CsLaS2 [R-3m], +1% biaxial strain in the (0001) plane / PBEsol / relative change in the (0001) interplanar spacing -0.736 %
rhombohedral Bi2 S3 [R-3m], +0.75% biaxial strain in the (0001) plane / r²SCAN+D3(BJ) / relative change in the (0001) interplanar spacing -0.757 %
TaWSe2Te2 [P3m1], +1.5% biaxial strain in the (0001) plane / PBE+D3(BJ) / relative change in the (0001) interplanar spacing -0.849 %
rhombohedral Fe3 Ru1 Si4 [R3], +1% biaxial strain in the (0001) plane / PBEsol / relative change in the (0001) interplanar spacing -0.603 %
trigonal Co1 Pd3 Se2 Te2 [P3m1], -1.2% biaxial strain in the (0001) plane / PBE / relative change in the (0001) interplanar spacing 1.540 %
rhombohedral Al1 In1 O3 [R32], -0.5% biaxial strain in the (0001) plane / PBEsol / relative change in the (0001) interplanar spacing 0.402 %
In2PSb [R3m], +1% biaxial strain in the (0001) plane / PBE / relative change in the (0001) interplanar spacing -0.545 %
trigonal Ga1 In3 S2 Se2 [P3m1], -2% biaxial strain in the (0001) plane / PBE+D3(BJ) / relative change in the (0001) interplanar spacing 1.185 %